DFT results

When AlSb (F-43m) is measured, the formation enthalpy is -12.034 kcal/mol, or -0.26092 eV/atom (298 K). At the HSE06 level, AlSb (aluminum antimonide) [#63] shows a formation energy per atom of 0.0 eV/atom.

At the HSE06 level, Cs2SnCl2At2 [#139] shows a formation energy per atom of -1.5 eV/atom.

At the LDA level, Zr2HgGa [#123] (remark: doubtful: it includes the strain energy of another functional's geometry) shows a formation energy per atom of -0.6 eV/atom.

At the LDA level, SrWF6 [Fm-3m] (remark: doubtful: it includes the strain energy of another functional's geometry) shows a formation energy per atom of -3.0 eV/atom.

At the PBEsol level, Ag2SnSe3 [#36] shows a formation energy per atom of -0.2 eV/atom.

At the PET-OMat-S (machine-learned potential) level, Ti2MoAl3 [Cmmm] shows a formation energy per atom of -0.3 eV/atom.

At the rMS-RPBEl level, Sr3RuFe2O9 [P4/mmm] (remark: doubtful) shows a formation energy per atom of -1.8 eV/atom.

According to RPA@r²SCAN, SrPb2N2 [#164] has a formation energy per atom of -0.2 eV/atom.

According to PET-OMAD-S (machine-learned potential), ZrTiSnS6 [P3m1] (remark: doubtful: it includes the strain energy of another functional's geometry) has a formation energy per atom of -1.1 eV/atom.

At the rSCAN level, TiNiFe2Ir2Al2 [#115] (remark: not the ground state; doubtful: it includes the strain energy of another functional's geometry) shows a formation energy per atom of -0.5 eV/atom.

At the BEEF-vdW level, TiPtTe4 [#164] (remark: doubtful: it includes the strain energy of another functional's geometry) shows a formation energy per atom of -0.5 eV/atom.

At the PBEsol level, Cd4Bi2O [#139] shows a formation energy per atom of -0.1 eV/atom.

At the HSE06 level, Ni2InSn3 [Pn-3m] (remark: doubtful: it includes the strain energy of another functional's geometry) shows a formation energy per atom of -0.2 eV/atom.

At the PBEsol level, Nb2As2P [#8] shows a formation energy per atom of -0.6 eV/atom.

According to PET-OMat-S (machine-learned potential), Mg2GdLi [#139] (remark: doubtful) has a formation energy per atom of 0.0 eV/atom.

According to PBEsol, Ni3Pt5Si4 [#121] (ordered, space group I-42m, 75% unlike pairs) has a formation energy per atom of -0.7 eV/atom.